r²SCAN-L run on Al2AgCuC2O2Cl8 [P1] (remark: doubtful: it includes the strain energy of another functional's geometry) finished: mixing enthalpy with respect to P-1 CuAlCOCl4 and P-1 AgAlCOCl4 = 3.408 meV per atom